* surface reaction Si(CH3)3(OC(CH3)(CHC(CH3)(O)))(ads) → Si(CH3)2(OC(CH3)(CHC(CH3)(O)))(ads) + CH3(ads) on Pt(111): RPBE//rev-vdW-DF2 energy of the transition state relative to the gas-phase reactant 1.99 eV
* boundary diffusion of the substitutional-Cu/Al-site-vacancy pair along the Σ3 (112) symmetric tilt boundary with [1-10] tilt axis in CsCl-type RhAl: GGA-PBEsol (remark: not checked against measurements) migration barrier (along [1-10]) 2.32 eV, migration barrier (along [11-1]) 3.09 eV, migration barrier in the easiest direction minus the bulk's -0.19 eV, migration barrier in the easiest direction minus the bulk's, plus the segregation energy 0.03 eV
* pristine W(110) slab, band of the C-H stretch of CH bonded to two C and W (the highest in wavenumber of 3 such; 2 modes per cell) at the reacting site after the step aniline → NHPh* + H* (aniline dissociates at a bond to H), 1.1 nm² cell: r2SCAN+rVV10 (remark: the product may have lower forms) mean length of the stretching bonds 1.085 Å, Cartesian force constant between the bond's two atoms (along the bond) 32.5 eV/Å²
* a Si dangling bond (backed by one Ge, one O and one Si) near the interface of SiO2 on Si0.5Ge0.5(001) strained to Si, 0.7 Å into the Si0.5Ge0.5 from interface 2, total charge 0, reaction: Si-H → bare Si + H on a nearby anion: r2SCAN + harmonic transition-state theory (remark: one path at one site in one model; only H's modes are counted; no tunnelling; the same calculation in HSE06 missed its lab check) kinetic isotope effect on the forward rate, hydrogen over deuterium (at 125 °C) 2.1, kinetic isotope effect on the forward rate, hydrogen over deuterium (at 400 °C) 1.7, kinetic isotope effect on the reverse rate, hydrogen over deuterium (at 125 °C) 4.2, kinetic isotope effect on the reverse rate, hydrogen over deuterium (at 400 °C) 2.4